Calculated properties

compound; space group; theory; remark; result
Cd2HfSnO6; R3; LDA; -; calculated energy band gap 2.03 eV
Mg2BN2Br; C2/c; HSE06; -; calculated direct gap E_g,dir 5.095 eV
trigonal ZrTi3O2S2; P3m1; HSE12s; -; calculated energy band gap 0.00 eV
cubic Cs2ZnSnCl6; Fm-3m; PBEsol; -; lowest zone-center optical phonon frequency (negative if imaginary) 34.40 cm-1
trigonal K3LuNb2O8; P-3m1; PBEsol; without LO-TO splitting; top zone-centre optical mode 885 cm-1
hexagonal Au2Ga; P63/mmc; HSE06; -; lowest zone-center optical phonon frequency (negative if imaginary) 56.12 cm-1
cubic TiPdCoGa; F-43m; r²SCAN; -; lowest zone-center optical phonon frequency (negative if imaginary) 175.5 cm-1
monoclinic Hg3ZnSeTe3; Cm; HSE06; -; calculated energy band gap 0.21 eV
tetragonal ZrMo2N; P4/nmm; PBEsol; -; average volume per atom 13.7 A^3/atom
tetragonal TiIrRhGa; I-4m2; HSE06; -; average volume per atom 14.1 A^3/atom
trigonal Co2In2Ge; P-3m1; SevenNet-0 (machine-learned potential); -; enthalpy of formation -0.05 eV per atom
hexagonal LiBa2AgAs2; P-6m2; PBEsol; -; "elastic stiffness coefficient c13 26.24 GPa; elastic stiffness coefficient c33 63.85 GPa; elastic stiffness coefficient c44 30.22 GPa; ν_H 0.224; longitudinal wave speed c_L in a polycrystal 3.956 km s⁻¹; transverse acoustic velocity v_T in polycrystalline form 2.360 km s⁻¹"
orthorhombic cesium tetrafluoroaurate(III); Immm; HSE06; -; calculated energy band gap 4.55 eV
monoclinic Au6In; C2/m; PET-OMAD-S (machine-learned potential); -; "G_VRH 19.55 GPa; VRH Young's modulus 56.12 GPa; ω_max(Γ) of the simulation cell 139.4 cm-1; ν_H 0.435; longitudinal wave speed c_L in a polycrystal 3.104 km s⁻¹; transverse acoustic velocity v_T in polycrystalline form 1.053 km s⁻¹"
rhombohedral YTlSTe; R3m; HSE06; -; θ_D from elastic constants 163.3 K
monoclinic Ag6CuNiIn4; Cm; r²SCAN; -; bulk modulus K 90 GPa